Formula; System; Method; Remark; Result
the gas-phase dissociative ionization e⁻ + ZrCl4(NH3) → ZrCl3(NH3)⁺ + Cl + 2 e⁻; -; PBE0-D3(BJ)//ωB97X-D3(BJ); not checked against measurements; thermodynamic threshold energy at 0 K 10.92 eV
surface reaction CH2CHCH(a) → C2H2(a) + CH2(a) on Si-terminated MnP-structured RhSi(011) (axes b < a < c); -; rev-vdW-DF2; -; "d(C–C) at the saddle point for the bond being cleaved 2.23 Å; abs(ν_imag) at the TS, rigid slab 320 cm-1; net adsorbate charge at the transition state from Bader analysis -1.59 e; zero-point vibrational energy correction to the forward reaction barrier -0.11 eV"
isolated system of one neutral rubidium atom and one neutral rhodium atom; lowest electronic state found, spin-unrestricted; scalar-relativistic ωB97M-V; unlike r2SCAN's; twice the total spin projection (2S_z) at 0.4 Å 2
Σ5 (001) twist grain boundary in CsCl-type RuAl; -; DFT (r2SCAN); not checked against measurements; ideal work of cleavage of the bulk crystal on the GB planes 5.59 J m-2
amorphous InGaZnO4 of low density (5.24 g/cm³); "O atom (bonded to 3 In and 1 Zn; 2.54 Å from the defect) at an O vacancy (charge 0; the missing O was bonded to 2 In and 2 Zn; nearest metals In at 1.7 Å, Zn at 1.9 Å, In at 2.1 Å, Zn at 2.1 Å and Ga at 3.4 Å)"; DFT (r2SCAN); "not checked against measurements; a learned potential made the glass; with the core hole its sign may differ"; "initial-state ΔBE(O 1s) vs. the O mean in the defect-free film 0.23 eV; initial-state O 1s core-level shift (CLS) from the same atom's binding energy in the pristine structure 0.39 eV"
β-phase Si3N4(0001) with mixed surface termination, 6.0 NH2 plus 6.0 NH per nm²; etch step (*N)2(*NH)Si(CF3) + H2O(g) → (*N)2Si(CF3)(OH) + *NH2 (H2O breaking the Si-N back bond (to *NH)), 1.50 nm² cell; r2SCAN+rVV10; this method missed its lab check on barriers; "activation energy E_a, referenced to the adsorbed state 2.26 eV; transition-state energy relative to the separated reactants 1.74 eV; reverse barrier from an intermediate 0.63 eV"
In-doped Si (Fd-3m, 2.3×10²⁰ cm⁻³, 0.463 at.% substitutional In); periodic array of neutral dopants, at the undoped r2SCAN lattice, no spin-orbit coupling; LAK on r2SCAN geometries; the same calculation in HSE06 missed its lab check; "computed band-gap change ΔE_g for jellium hole doping of the pure host to the same carrier concentration 0.005 eV; conductivity effective mass of the undoped host with an equal hole concentration in jellium 0.349 mₑ; unscreened plasmon energy of the undoped host at matched hole density in a homogeneous neutralizing background 0.952 eV"
SrZrO3 crystallized in a perovskite lattice; (001) film at 0% biaxial strain, space group Pnma; DFT (PBEsol); not checked against measurements; "energy of the strained cell relative to the stress-free cell 0.2 meV per formula unit; ⟨σ_∥⟩ (tension positive) 0.1 GPa"